Simulation summary

formula	space group	case	method	remark	result	observed
Ge<sub>8</sub>S<sub>2</sub>Se<sub>3</sub>Te<sub>3</sub>	Pm	bismuth substitutional on germanium (site 4 of 8), 12.5% Bi	rVV10	-	a 9.010 Å; unit-cell parameter b 4.033 Å; unit cell dimension c 11.86 Å; mean distance between the dopant and its 3 nearest neighbours 3.081 Å; relative change in volume per atom 1.850 %	-
SrCuSb	P63/mmc	-	DFT (PBEsol)	doubtful: the average over energy may be far from the value at the Fermi level itself, and can even change the other way	density of electronic states g(E) within roughly 0.4 eV on either side of the Fermi level 0.246 states/eV per atom	-
Ti<sub>2</sub>GeSi<sub>3</sub>	C2	-	DFT (PBEsol)	-	average volume per atom 14 Å3/atom	-
α-Zr(10-10) slab	-	13.8 Å film	DFT (PBEsol)	-	work function φ 3.9 eV	Zr (P63/mmc): work function = 4.05 eV (thermionic)
GeSe	-	two-dimensional crystal	HSE06 hybrid DFT	-	electron affinity (EA) 3.2 eV	-
Hf<sub>5</sub>ZrAl<sub>2</sub>N<sub>2</sub>	Cm	-	r2SCAN meta-GGA	-	density of electronic states g(E) within roughly 0.4 eV on either side of the Fermi level 0.453 states/eV per atom	-
CdCu<sub>2</sub>(110) slab	I4/mmm	10.9 Å film	DFT (PBE)	-	work function φ 4.5 eV	-
L12 Pt3Mn	Pm-3m	(111) surface, 4.5 Å film	WC	doubtful: it includes the strain energy of another functional's geometry	specific surface energy 2.0 J m⁻²	-
CoMn	Pm-3m	-	MACE-MPA-0 (machine-learned potential)	-	average volume per atom 12 Å3/atom	-
ε-Cu<sub>3</sub>Sn(100) slab	Pmmn	8.5 Å film	DFT-LDA	-	work function φ 4.9 eV	-
CuPt-type PtAg(11-20) slab	-	8.3 Å film	DFT (PBE)	doubtful	density of electronic states g(E) within roughly 0.2 eV on either side of the Fermi level 0.677 states/eV per atom	-
Al<sub>10</sub>As<sub>2</sub>Sb<sub>3</sub>P<sub>5</sub>	Pm	-	AM05	-	mixing energy relative to Al<sub>5</sub>AsSb<sub>4</sub> and Al<sub>5</sub>AsP<sub>4</sub> in the R3m structure 40.26 meV atom⁻¹	-
SnHfO<sub>4</sub>	Cmmm	silicon substitutional on hafnium, 1 in 4	HSE06@PBE	-	calculated largest spacing between adjacent energy levels near the Fermi level 4.242 eV; calculated electronic gap between occupied and empty levels 4.242 eV	-
NaLiAsPN<sub>4</sub>(100) slab	I-4	12.4 Å film	revPBE	-	calculated E<sub>g</sub> (direct) 1.187 eV	-
Fe<sub>2</sub>As(001) slab	P4/nmm	11.6 Å film	revPBE	doubtful: it includes the strain energy of another functional's geometry	specific surface energy 0.6 J m⁻²	-
Co<sub>2</sub>NiSi<sub>6</sub>	P-3m1	-	DFT (PBE)	-	a 3.808 Å; unit cell dimension c 9.273 Å; ρ<sub>calc</sub> 4.921 g/cm3; mean nearest-neighbour (NN) spacing 2.304 Å; shortest interatomic distance d<sub>min</sub> 2.283 Å	-
aurostibite (AuSb<sub>2</sub>)	-	-	r2SCAN meta-GGA	-	density of electronic states g(E) within roughly 0.4 eV on either side of the Fermi level 0.414 states/eV per atom	-
HfTiO<sub>4</sub>(100) slab	C2/m	15.0 Å film	DFT (PBE)	-	E<sub>vac</sub> − E<sub>VBM</sub> 6.0 eV	-
Pb<sub>4</sub>SnSe<sub>5</sub>(100) slab	I4/mmm	4.4 Å film	DFT (PBE)	-	specific surface energy 0.2 J m⁻²	-
Hf<sub>2</sub>Zr<sub>2</sub>C<sub>3</sub>N	R3m	neutral carbon vacancy (next to 3 Hf and 3 Zr), 32-atom cell	r2SCAN meta-GGA	-	density of electronic states g(E) within roughly 0.4 eV on either side of the Fermi level 0.204 states/eV per atom	-
ZrAl<sub>3</sub>	C2/m	tungsten substitutional on zirconium, 1 in 8	DFT (PBEsol)	-	density of electronic states g(E) within roughly 0.4 eV on either side of the Fermi level 0.304 states/eV per atom	-
NiB	Cmcm	neutral nickel vacancy, 24-atom cell, B-rich	DFT (PBEsol)	-	E<sub>form</sub> 1.3 eV	-
Ag<sub>12</sub>Sn<sub>3</sub>Sb	Pmm2	-	DFT (PBEsol)	-	density of electronic states g(E) within roughly 0.4 eV on either side of the Fermi level 0.251 states/eV per atom	-
CoNi<sub>4</sub>Cu	Cm	-	DFT (PBE)	-	ρ<sub>calc</sub> 8.924 g/cm3; mean nearest-neighbour (NN) spacing 2.471 Å; a 9.247 Å; unit-cell parameter b 2.501 Å; unit cell dimension c 5.968 Å; angle between the a and c axes of the conventional cell 105.6 °	-